DFT results

Formula & Symmetry & Case & Functional & Frequency below which heat is carried in 100 nm grains (50%) [cm-1] & Frequency below which heat is carried in 100 nm grains (90%) [cm-1] \\
\hline
Mg₃SeS₂ & #9 & 600 K & r2SCAN meta-GGA & 68 & 165 \\